First-principles data

| crystal | space group | functional | volume per atom [Å3/atom] |
|---|---|---|---|
| ordered Zn0.5Cd0.5Se0.75Te0.25 | Pm, No. 6 | PBEsol | 26.5 |
| MoSiC2 | R3m, No. 160 | r2SCAN+SOC | 11.6 |